Relaxed structures from a DFT study of the gas-phase oxidative addition Ru(CH2CHCH2)2 + NH3 → RuH(CH2CHCH2)2(NH2)

They can include metastable forms and fragments. Learned potentials proposed many of the starting structures.

A free molecule (6 C, 13 H, 1 N and 1 Ru atoms, singlet), relaxed in ωB97X-D3(BJ):
21
pbc="F F F"
Ru -0.24 0.191 -0.101
C 1.679 -0.579 -0.851
H 2.122 0.144 -1.541
H 2.388 -1.012 -0.137
C 0.595 -1.381 -1.304
H 0.415 -2.379 -0.893
C -0.387 -0.727 -2.08
H -1.314 -1.258 -2.317
H -0.084 0.042 -2.798
C -0.392 1.357 1.741
H -1.394 1.128 2.118
H -0.12 2.416 1.725
C 0.629 0.39 1.854
H 1.683 0.677 1.866
C 0.241 -0.96 1.626
H -0.741 -1.293 1.986
H 1.007 -1.742 1.597
H 0.649 1.375 -0.521
N -1.973 0.974 -0.498
H -2.315 1.838 -0.1
H -2.449 0.801 -1.372

The reactants' complex (6 C, 13 H, 1 N and 1 Ru atoms, singlet), relaxed in ωB97X-D3(BJ):
21
pbc="F F F"
Ru -0.374 0.062 0.029
C -1.161 -1.701 -0.909
H -0.866 -2.064 -1.9
H -2.252 -1.66 -0.755
C -0.346 -2.027 0.218
H 0.622 -2.521 0.076
C -0.67 -1.447 1.478
H -0.008 -1.623 2.332
H -1.731 -1.33 1.753
C 0.416 1.781 1.129
H 0.531 2.624 0.432
H 0.03 2.064 2.114
C 1.321 0.693 1.049
H 1.59 0.118 1.942
C 1.659 0.213 -0.267
H 2.258 -0.704 -0.339
H 1.921 0.948 -1.046
N -0.715 1.467 -1.625
H -1.143 2.337 -1.323
H 0.193 1.697 -2.018
H -1.277 1.072 -2.37
